DFT results

1. 3R-NbS2 [R3m], at 1 GPa: rev-vdW-DF2 volume 18.7 A^3/atom
2. CaLu2O4 [Fd-3m, No. 227]: CAM-B3LYP bulk modulus K 129 GPa
3. Y3Ga2SnGe [Cm, No. 8]: HSE06 calculated band-gap energy 0.00 eV
4. RuNi3 [Pm-3m, No. 221], constrained to the RuPd3 lattice: rSCAN density of states within about 0.2 eV of the Fermi energy 0.851 states/eV per atom, mean Fermi velocity ⟨v_F⟩ 2.750 10⁵ m/s, spin polarization P close to the Fermi level -69.73 %, maximum site-projected spin moment 2.163 μ_B